Mn2NaAsTe (I4mm, #107)
functional: r2SCAN meta-GGA
largest atomic magnetic moment: 4.00 Bohr magnetons
saturation magnetic polarisation Js: 0.00 T
lowest energy among non-FM spin configurations, referenced to FM: -419 meV per magnetic atom

Cr2S3 (R-3c)
functional: HSE06 hybrid DFT
largest atomic magnetic moment: 2.86 Bohr magnetons
saturation magnetic polarisation Js: 0.82 T
lowest energy among non-FM spin configurations, referenced to FM: 30 meV per magnetic atom
measured: Cr2S3 (β, R-3): ordered moment 1.82 μB (for Cr, 4.2 K, Cr III site)

IrNi3Y2 (R-3m, #166)
functional: r2SCAN meta-GGA
magnetic moment: 0.00 μ_B/atom

V2TeO6 (C2/c, #15)
functional: r2SCAN+rVV10
magnetic moment: 0.22 μ_B/atom

TiSc2NiO6 (R3, #146)
functional: r2SCAN+U
heat of formation: -3.19 eV per atom

PbHgO2F2 (Fdd2)
functional: HSE06 hybrid DFT
calculated band gap: 0.88 eV

cubic antiperovskite BiCa3N
functional: r2SCAN+rVV10
theoretical density: 4.95 g/cm3
atomisation energy per atom: 4.05 eV per atom

LiOH·H2O (C2/m, #12)
functional: r2SCAN+D4
theoretical density: 1.57 g/cm3
energy relative to competing phases: -22 meV atom⁻¹
measured: density 1.51 g/cm³ (monoclinic)

Fe3Ge4As3 (R-3m, #166)
functional: r2SCAN meta-GGA
magnetic moment: 0.00 μ_B/atom

Mn2YSi2 (I4/mmm, #139)
functional: r2SCAN meta-GGA
largest atomic magnetic moment: 2.37 Bohr magnetons
saturation magnetic polarisation Js: 0.00 T
abs(P(EF)): 0.0 %
lowest energy among non-FM spin configurations, referenced to FM: -28 meV per magnetic atom
measured: ordered moment 2.4 μB (for Mn)

Ni3K2Se4 (Fmmm, #69)
functional: r2SCAN meta-GGA
heat of formation: -0.74 eV per atom

Sr2H2S3O12 (C2/c, #15)
functional: r2SCAN+rVV10
theoretical density: 3.42 g/cm3
atomisation energy per atom: 4.73 eV per atom